DFT results

When Ca3In2Sn3 [Cmcm] is calculated with r2SCAN, the real part of the relative permittivity at 633 nm is 1.2 and the optical dielectric constant (imaginary part, 633 nm) is 28.